Computed values

r2SCAN meta-GGA predicts that Y on GaP(001) has an interface energy of -3.40 J/m². r2SCAN meta-GGA predicts that HfSi2 on Si(110), with segregated Ba has an interface energy of 0.87 J/m². r2SCAN meta-GGA predicts that the interface between TiNi and AlGaN2(0001) has an interface energy of -1.07 J/m². r2SCAN meta-GGA predicts that the interface between PdSb and CdSe(0001) has an interface energy of 0.64 J/m².